## sp²-hybridized amorphous BN, one HF molecule, most stable location in one simulation box, center-to-nearest-atom distance in undisturbed glass: 2.79 Å, shortest contact: H···N 1.75 Å
rev-vdW-DF2 on r2SCAN+rVV10 geometries results
remark: not checked against measurements; the glass is a bond-switching model; for the intact gas, which may also react with the glass
solution energy (from the free gas, negative if bound): -0.60 eV

## organosilicate glass (SiCOH) with 25% of its bridges as Si-CH2-Si (Si32C16O48H32 model), one Ar atom, most stable location in one simulation box, center-to-nearest-atom distance in undisturbed glass: 2.75 Å, shortest contact: Ar···H 2.84 Å
PBE0-D3(BJ) on r2SCAN+rVV10 geometries results
remark: not checked against measurements; the glass is a bond-switching model
solution energy (from the free gas, negative if bound): -0.25 eV

## Be atom inserted into amorphous Al2O3, charge state 0, ground-state site in each structural model, averaged over models
r2SCAN+rVV10 on r2SCAN geometries results
remark: not checked against measurements; a learned potential made the glass
solution energy (against bulk Be): 0.63 eV
solution energy (against a free Be atom): -3.25 eV

## Ag atom inserted into amorphous Ti42Si8N50, starting positions at the largest voids, after relaxation, mean over sites
RPBE on r2SCAN geometries results
remark: not checked against measurements; a learned potential made the glass; the glass settled further at some sites
solution energy (against bulk Ag): 1.17 eV

## Sr interstitial in carbon-doped oxide (SiCOH) with CH3:Si = 2:3, q = +1 e, Fermi level in mid-gap, arithmetic mean over the global-minimum sites of the cells
HSE06 on r2SCAN geometries results
remark: not checked against measurements; the glass is a bond-switching model
solution energy (against a free Sr atom): -1.87 eV

## VN (P-6m2), substitutional Cu on the vanadium site, chemical potentials bounded by the elemental phases or spontaneous vacancy formation, competing compounds not considered
PBEsol on r2SCAN geometries results
remark: not checked against measurements
solution energy (V-rich, Cu from bulk Cu): 4.73 eV
solution energy (N-rich, Cu from bulk Cu): 1.98 eV

## amorphous Ta3N5, one H2O molecule, at one cell's lowest site, centred 2.36 Å from the nearest atom of the undisturbed glass, closest contact H to N 1.85 Å
PBE0-D3(BJ) on r2SCAN+rVV10 geometries results
remark: not checked against measurements; a learned potential made the glass; bonds of the glass change; for the intact gas, which may also react with the glass
solution energy (from the free gas, negative if bound): -0.53 eV

## RhSi (Pnma), oxygen trapped by the rhodium vacancy, O neighboring 3 Si, incl. Rh vacancy formation, μ_O from O2(g), μ_Rh from pure Rh
r2SCAN+rVV10 on rescaled r2SCAN geometries results
remark: not checked against measurements
solution energy (without zero-point energy): 0.21 eV
solution energy (with zero-point energy from r2SCAN): 0.26 eV

## amorphous Si2N2O, one He atom, at one cell's lowest site, centred 2.75 Å from the nearest atom of the undisturbed glass, closest contact He to O 2.76 Å
rev-vdW-DF2 on r2SCAN+rVV10 geometries results
remark: not checked against measurements; a learned potential made the glass
solution energy (from the free gas, negative if bound): -0.04 eV

## OsAl (Pm-3m), F trapped at a vacancy of Os, F next to 2 Al, including the vacancy's formation, F taken from F2 gas, removed Os referred to the pure element
PBEsol on rescaled r2SCAN geometries results
remark: not checked against measurements
solution energy (without zero-point energy): -0.48 eV
solution energy (with zero-point energy from r2SCAN): -0.48 eV

## HfB2 (P6/mmm), substitutional Cu on the Hf site, chemical potentials bounded by the elemental phases or spontaneous vacancy formation, competing compounds not considered
RPBE on r2SCAN geometries results
remark: not checked against measurements; may not be converged with the cell's size
solution energy (Hf-rich, Cu from bulk Cu): 4.52 eV
solution energy (B-rich, Cu from bulk Cu): 1.59 eV

## a-La2O3, one H2O molecule, most stable location in one simulation box, center-to-nearest-atom distance in undisturbed glass: 2.64 Å, shortest contact: H···O 1.54 Å
r2SCAN on r2SCAN+rVV10 geometries results
remark: not checked against measurements; a learned potential made the glass; for the intact gas, which may also react with the glass; a structure isn't fully relaxed
solution energy (from the free gas, negative if bound): -1.26 eV

## HfN (Fm-3m), substitutional Pt on the N site
RPBE on r2SCAN geometries results
remark: not checked against measurements
solution energy (against bulk Pt and N2): 5.29 eV

## NiAl (Pm-3m), substitutional Mo on the Ni site, chemical potentials bounded by the elemental phases or spontaneous vacancy formation, competing compounds not considered
PBEsol on r2SCAN geometries results
remark: not checked against measurements
solution energy (Ni-rich, Mo from bulk Mo): 1.99 eV
solution energy (Al-rich, Mo from bulk Mo): 0.87 eV

## Rh (Fm-3m), substitutional La
RPBE on r2SCAN geometries results
remark: not checked against measurements
solution energy (against bulk La): 0.39 eV

## BPSG (Si28B6P4O75 model, Si:B:P = 14:3:2), one HF molecule, most stable location in one simulation box, center-to-nearest-atom distance in undisturbed glass: 2.08 Å, shortest contact: H···O 1.31 Å
r2SCAN+rVV10 results
remark: not checked against measurements; the glass is a bond-switching model; for the intact gas, which may also react with the glass
solution energy (from the free gas, negative if bound): -0.77 eV
zero-point correction to the solution energy: 0.06 eV

## Nb4N3 (I4/mmm), W on Nb's site, the lowest of the inequivalent sites
r2SCAN results
remark: not checked against measurements
solution energy (against bulk W and bulk Nb): 1.50 eV

## methylated silica glass (SiCOH) with three Si atoms per methyl group (simulation cell Si30C10O55H30), one He atom, most stable location in one simulation box, center-to-nearest-atom distance in undisturbed glass: 2.87 Å, shortest contact: He···H 2.88 Å
r2SCAN+rVV10 results
remark: not checked against measurements; the glass is a bond-switching model
solution energy (from the free gas, negative if bound): -0.03 eV
zero-point correction to the solution energy: 0.02 eV

## Ta2C (P-3m1), substitutional Ni on the C site
RPBE on r2SCAN geometries results
remark: not checked against measurements
solution energy (against bulk Ni and diamond): 5.25 eV

## single Ru atom inserted into an amorphous SiCN:H network with 21 at.% H, q = -1 e, Fermi level in mid-gap, arithmetic mean over the global-minimum sites of the cells
DD-PBE0 on r2SCAN geometries results
remark: not checked against measurements; the glass is a bond-switching model; the guest binds to a flaw of the glass in some cells; the glass settled further in some cells
solution energy (against a free Ru atom): -5.18 eV

## Al3Sc (Pm-3m), substitutional Pd on the Al site
r2SCAN results
remark: not checked against measurements
solution energy (against bulk Pd and bulk Al): -1.24 eV

## Ru (P6_3/mmc), one boron atom captured by a single vacancy, B coordinated by 8 Ru, vacancy formation energy included, relative to α-rhombohedral boron
RPBE on rescaled r2SCAN geometries results
remark: not checked against measurements
solution energy (without zero-point energy): 1.88 eV

## an extra Cu atom in amorphous HfAl2O5, charge +2, Fermi level at mid-gap, mean over cells' lowest sites
PBEsol on r2SCAN geometries results
remark: not checked against measurements; a learned potential made the glass; the glass settled further in some cells
solution energy (against bulk Cu): 2.00 eV
solution energy (against a free Cu atom): -2.08 eV

## Mo2N (I4_1/amd), substitutional W on the Mo site, chemical potentials bounded by the elemental phases or spontaneous vacancy formation, competing compounds not considered
optB86b-vdW on r2SCAN geometries results
remark: not checked against measurements; the host's order may not be its lowest; the perfect host can distort, which makes this less sure; may not be converged with the cell's size
solution energy (Mo-rich, W from bulk W): -0.44 eV
solution energy (N-rich, W from bulk W): -0.69 eV